Calculated properties

Substitutional Ho on the Ba site (HoBa) in Ruddlesden–Popper Ba₃Sn₂O₇ (4e site at (0, 0, 0.19), most favorable growth conditions for the defect) was studied in r2SCAN with HSE06 band edges, where its formation energy ΔE_f with the Fermi level at the center of the bandgap equals 0.51 eV.
Within r2SCAN, DyAgSe₂(100) (I4₁md, No. 109) (terminated by DyAgSe₂ over DyAgSe₂) is found to have an outward displacement of the outermost Dy atoms relative to the slab centre of -0.11 Å.
Substitutional La on the Mo site (LaMo) in 2H-MoS₂ (P6₃/mmc, No. 194) (at the chemical potential limit most favorable to the defect) was studied in r2SCAN+rVV10 with HSE06 band edges (remark: further charges may be stable), where its E_f(q = 0, E_F = E_VBM) equals 5.93 eV, its E_f(q = -1, E_F = E_VBM) equals 6.33 eV and its E_f(q = -2, E_F = E_VBM) equals 7.03 eV.
Within r2SCAN+rVV10 with HSE06 band edges, substitutional Sb on the Te site (SbTe) in K₂Te₃ (Pnma, No. 62) (4c position, (x, y, z) = (0.38, 0.25, 0.19), growth chemical potentials minimizing the defect's E_form) (remark: further charges may be stable) is found to have a formation energy ΔE_f with the Fermi level at the center of the bandgap of 0.65 eV.
Within r2SCAN, a neutral vacant Y site (VY) in CsCl-type YIr (Y-rich limit) is found to have an unrelaxed formation energy E_f of 4.88 eV and a total magnetic moment change ΔM of 0.0 μ_B.
Within r2SCAN+rVV10 with HSE06 band edges, substitutional I on the Te site (ITe) in BaY₂Te₄ (Pnma, No. 62) (4c position, (x, y, z) = (0.37, 0.25, 0.53), growth chemical potentials minimizing the defect's E_form) is found to have a formation energy ΔE_f with the Fermi level at the center of the bandgap of -0.23 eV.
Pt as a dilute alloying solute in rock-salt HfN was studied in r2SCAN (remark: it replaces N; with a chemical potential of -3.23 eV for the replaced atom), where its solution energy relative to the elemental solute equals 2.85 eV.
A neutral vacant Zr site (VZr) in C11b Zr₂Pd (Zr-rich limit) was studied in r2SCAN, where its unrelaxed formation energy E_f equals 3.20 eV.